Simulation summary

At the HSE06 level, oxygen interstitial close to the amorphous HfO2/amorphous In2O3 interface (1.1 Å into the amorphous In2O3 from interface 2, bonded to 2 In + 1 O at charge +2, bonded to 1 Hf + 3 In at charge -2) (remark: one site in one model; a metastable level; the glass itself may hold the carrier; includes a wider rearrangement of the stack; the defect moves or rebonds away from this site; not converged with the cell's size; its depth differs with its charge; this method missed its lab check; includes rebonding) shows a Franck–Condon (vertical) transition level from charge +1 to 0, above E_v of a-In2O3 of 3.08 eV, an E_relax after vertical transition (+1 → 0) of 2.40 eV and a configuration coordinate displacement ΔQ for the +1/0 transition of 39.9 amu^½ Å.